Formula & Symmetry & Case & Method & Remark & Orientationally averaged effective hole mass (harmonic average) [m_0] \\
\hline
ordered NaSe0.5S0.5 & P63mc, hexagonal & -1.6% biaxial strain in the (10-10) plane & DFT-PBEsol & doubtful & 0.613 \\